Computed values

a-InGaZnO (In:Ga:Zn = 3:2:1), O atom (neighbours Ga at 1.88 Å (which has 4 O), Ga at 2.02 Å (5 O), In at 2.29 Å (5 O), In at 2.39 Å (6 O)), pristine, quenched model 4, 1 eV broadening, energies calibrated against the measured ZnO peak / LAK with a full core hole on r²SCAN geometries (remark: such values missed their lab check; a learned potential made the glass) / leading-edge position of the O K-edge XAS at σ_abs = 0.25 Mb 532.05 eV / center of gravity of the O K-edge absorption from 528 to 548 eV 538.52 eV / X-ray absorption peak energy E_p (O K edge, 1st of 4 peaks) 534.0 eV / O K-edge photoabsorption peak location (no. 2 of 4) 536.3 eV / energy of the 3rd of 4 peaks in the O K-edge XAS spectrum 539.3 eV / oxygen K-edge absorption peak energy (4th of 4 peaks) 542.9 eV
MgZn7Se8 (space group F-43m), Au on Zn's site, an ordered alloy, on the 4b site with 4 Se neighbours at a mean 2.47 Å / r²SCAN with HSE06 band edges + a polaron self-interaction correction (remark: spin-orbit coupling matters here, and is left out; less sure for a partly filled d or f shell; may be too deep; the host's gap may be too narrow; this method missed its lab check) / acceptor level (0/-1) above E_v 1.09 eV / acceptor level (0/-1) below E_c 1.40 eV
breaking of the Si–P bond of cluster SiF3–PH2 (model of phosphorus-doped Si) by OH⁻ ions in water, with 3 extra explicit water molecules and 1 M etchant, via an associative route / DLPNO-CCSD(T)/CBS//B3LYP-D4 plus ωB97M-V/SMD solvation (remark: this method missed its lab check) / Gibbs free energy barrier at 25 °C (largest rise from the reactants or any preceding minimum) 52.3 kJ/mol / lg(k/s⁻¹) per bond from Eyring theory at 25 °C and c(etchant) = 1 mol/L 3.6
polar orthorhombic (Pca21) HfO2 with Al on 6.25% of the cation sites and Nb on 6.25% of the cation sites, (001) film at -2% biaxial strain, one quasi-random Hf28Al2Nb2O64 cell, uniform polarization reversal with oxygen crossing the cation planes, through Pbcm / r²SCAN+rVV10 (remark: not checked against measurements) / energy barrier for polarization reversal 138.1 meV per formula unit / energy of the switched state referenced to the as-built state, dopants staying on the same sites 1.4 meV per formula unit / spontaneous polarization P_s (half the switched charge along c) 70.9 μC cm⁻²